[rev-vdW-DF2] reaction AlH3(N(CH3)3)* → AlH2(N(CH3)3)* + H* on Al-terminated γ-TiAl(110) precovered with 8.8 Cl per nm², 1.37 nm² surface supercell (remark: this method missed its lab check on clean surfaces' barriers; the layer has a lower arrangement that the search missed; the surface itself rearranges; counts from the reactant's rearranged layer; the search may have missed a lower arrangement of the layer; may include a further rebuilding of the surface; the layer is metastable; no saddle, as the path falls straight to the products): E_max(proposed path) − E(gas-phase reactant) = -1.74 eV
[LAK on r2SCAN geometries] amorphous indium zinc oxide with an atomic In:Zn ratio of 2:1, In atom (neighbours O at 1.99, 2.07 and 2.10 Å; nearest metal In at 2.99 Å; 2.8 Å from the defect) at an O vacancy holding one H (charge 0; as H on metal; the missing O was bonded to 3 In; nearest metals In at 2.1 Å, In at 2.2 Å, In at 2.8 Å, In at 2.9 Å and In at 3.5 Å) (remark: a learned potential made the glass; the structure isn't a minimum in HSE06; this form is never the stable one in HSE06): s-orbital spin population in the atom's PAW sphere = 0.057 electrons, p-orbital spin population in the atom's PAW sphere = 0.062 electrons, spin-up minus spin-down d occupation in the atom's PAW sphere = 0.007 electrons
[HISS] one incorporated water molecule, molecular or as an OH pair, in amorphous Ga-Zn-O with atomic ratio Ga:Zn = 1:2, at a site beside a void where it rests at charge 0 as two hydroxyls, with O bonded to Ga at 1.90 Å, Zn at 2.03 Å, Zn at 2.44 Å, and O bonded to Zn at 1.99 Å, Zn at 2.05 Å, Zn at 2.36 Å, Fermi level at the conduction band minimum, against water vapour (remark: a learned potential made the glass; not checked against measurements, and a related check on crystals missed; without dispersion; one site in one model): formation energy in charge state 0 = -0.71 eV
[DFT (r2SCAN)] TaN (space group P6̄m2, hexagonal), Sc diffusion by exchange with a vacancy, substitutional on the Ta site, paired with V_Ta: QTAIM (Bader) net atomic charge of Sc at the saddle point = 1.65 e, local magnetic moment on Sc in the transition state = 0 μ_B, defect relaxation volume in the saddle-point configuration = -0.4 Å3, closest Sc-N contact in the saddle-point configuration = 2.22 Å, closest Sc-Ta contact in the saddle-point configuration = 2.84 Å
[r2SCAN+rVV10] one Si atom on free-standing monolayer h-BN with a 21.8° tilt grain boundary of pentagons and heptagons containing B–B bonds, transition state for passage through the defect, whose two faces differ after relaxation, one taken as the upper (remark: bonds of the sheet break open): height above the sheet's mid-plane = -0.08 Å, Si Bader charge = 1.95 e, magnetic moment in the PAW sphere of Si = 0.00 μ_B, nearest-neighbor distance from guest Si to sheet N = 1.71 Å, nearest-neighbor distance from guest Si to sheet B = 1.89 Å, largest atomic shift in the 2D host lattice = 1.53 Å
[PBE0-D3(BJ)//ωB97X-D3(BJ)] gas-phase oxidative addition Rh(acac)(cod) + N2H4 → Rh(acac)(NH2)2(cod), acac: acetylacetonate, cod: 1,5-cyclooctadiene (remark: the same calculation in ωB97M-V missed its lab check on transition metals' reaction enthalpies): Δ_rH(298 K) = 37.2 kJ mol⁻¹
[rev-vdW-DF2] dissociation step *Hf(HI)NI3 → *HfNI3 + *HI on the (100) facet of HfN terminated by both Hf and N (remark: this method missed its lab check; freeing the products takes more than this barrier; only an estimate, as no saddle converged; a reactant or product has no intact minimum): forward barrier E_a,fwd, referenced to the adsorbed reactant = 0.28 eV
[DFT (r2SCAN)] polar orthorhombic (Pca21) HfO2 with Mg on 3.12% of the cation sites and W on 3.12% of the cation sites, stress-free, one quasi-random Hf30MgWO64 cell, single domain, axis 1 the long one and 3 along the polarization as counted from fluorite (remark: not checked against measurements): C44 = 92 GPa, C55 = 86 GPa, C66 = 128 GPa